Q: What does r²SCAN give for a (111)-oriented surface of PtGe₂ (platinum germanide) (Fm-3m)?
A: The surface energy is 0.66 J/m2.

Q: What does r²SCAN give for a (21-31)-oriented surface of intermetallic MoAl₂ (P6₂22)?
A: The surface energy is 1.77 J/m2.

Q: What does r²SCAN give for a (102)-oriented surface of GaSiSb (P4₁2₁2) (remark: may be polar)?
A: The surface energy is 0.84 J/m2.

Q: What does r²SCAN+rVV10 give for a (121)-oriented surface of Cd₄In₈Sn₄AsP₁₅ (Cm)?
A: The surface energy is 0.84 J/m2.

Q: What does r²SCAN give for the (121) surface of Cs8O (I4/m) (remark: perhaps lowered by a distortion)?
A: The surface energy is 0.01 J/m2.

Task: estimate the r²SCAN+U result for a (20-3)-oriented surface of Ag₃Cu₈AuO₆ (silver copper gold oxide) (C2/m).
Answer: surface energy 0.44 J/m2

Q: What does r²SCAN give for the (211) surface of Na2BaMo2O8 (C2/c)?
A: The surface energy is 0.30 J/m2.

Q: What does GGA-PBEsol give for a (01-15)-oriented surface of BiAsSe₂ (R-3m) (remark: perhaps lowered by a distortion)?
A: The surface energy is 0.14 J/m2.

Q: What does r²SCAN+rVV10 give for a (010)-oriented surface of Sc₂Zr₈Ir₉AuSb₁₀ (Cm)?
A: The surface energy is 1.98 J/m2.

Q: What does r²SCAN give for a (11-20)-oriented surface of ReBr₃ (rhenium bromide) (R-3m)?
A: The surface energy is 0.03 J/m2.

Q: What does r²SCAN give for a (103)-oriented surface of intermetallic Fe₂Pd (Immm)?
A: The surface energy is 1.97 J/m2.

Task: estimate the r²SCAN+rVV10 result for a (100)-oriented surface of Nb₂Fe₂SnTe (niobium iron tin telluride) (P-4m2) (no spin) (remark: may be polar).
Answer: surface energy 2.35 J/m2

Task: estimate the r²SCAN result for a (110)-oriented surface of Mg₂CdAs₂ (magnesium cadmium arsenide) (I4₁/acd).
Answer: surface energy 0.62 J/m2

Q: What does r²SCAN+rVV10 give for a (0001)-oriented surface of HfGeSe₃ (R3m)?
A: The surface energy is 0.16 J/m2.

Q: What does r²SCAN give for the (210) surface of Sr3Ca2YAlSn5O18 (P21) (remark: may be polar)?
A: The surface energy is 1.45 J/m2.

Q: What does r²SCAN+rVV10 give for a (021)-oriented surface of YPdSi₂ (yttrium palladium silicide) (Cmcm)?
A: The surface energy is 1.49 J/m2.

Q: What does r²SCAN give for a (331)-oriented surface of intermetallic ScCo₂In (Fm-3m)?
A: The surface energy is 1.77 J/m2.

Task: estimate the r²SCAN result for a (110)-oriented surface of Sn₃W₂O₉ (tin tungsten oxide) (P2₁3).
Answer: surface energy 0.28 J/m2

Q: What does r²SCAN+rVV10 give for a (0001)-oriented surface of Cs₈Rb₃O₄ (cesium rubidium oxide) (P-3m1)?
A: The surface energy is 0.06 J/m2.

Task: estimate the r²SCAN+rVV10 result for a (100)-oriented surface of MgHgSn₂P₄ (magnesium mercury tin phosphide) (I-42m) (remark: may be polar).
Answer: surface energy 0.97 J/m2

Task: estimate the r²SCAN result for a (110)-oriented surface of Zn₂TiGeN₄ (Pc) (remark: may be polar).
Answer: surface energy 1.81 J/m2

Task: estimate the r²SCAN result for a (001)-oriented surface of intermetallic Nb₃W (P4/mmm).
Answer: surface energy 2.50 J/m2

Task: estimate the r²SCAN result for a (111)-oriented surface of Tl₄Al₃Ge₃O₁₂F (P-43n) (remark: may be polar).
Answer: surface energy 1.18 J/m2

Task: estimate the r²SCAN result for a (11-2)-oriented surface of CoAl(BO₃)₂ (P2/c) (no spin).
Answer: surface energy 1.19 J/m2

Q: What does r²SCAN give for the (0001) surface of W4ReN3 (P3m1)?
A: The surface energy is 2.15 J/m2.

Task: estimate the r²SCAN result for the (0001) surface of Pt3Al5Ge (P3m1).
Answer: surface energy 1.04 J/m2

Task: estimate the r²SCAN result for a (20-3)-oriented surface of Na₅LiB₆O₁₂ (C2).
Answer: surface energy 0.36 J/m2

Q: What does r²SCAN give for the (10-14) surface of DyGaSn (P63/mmc)?
A: The surface energy is 0.52 J/m2.

Task: estimate the r²SCAN result for a (11-1)-oriented surface of Si₂Te₃ (Cm).
Answer: surface energy 0.23 J/m2

Task: estimate the r²SCAN result for a (210)-oriented surface of intermetallic Li₂AuSn (F-43m).
Answer: surface energy 0.84 J/m2

Q: What does r²SCAN give for a (001)-oriented surface of ZnSi₅As₂ (P-4m2)?
A: The surface energy is 0.71 J/m2.

Task: estimate the GGA-PBEsol result for the (001) surface of SrCa4Se3 (I4mm).
Answer: surface energy 0.32 J/m2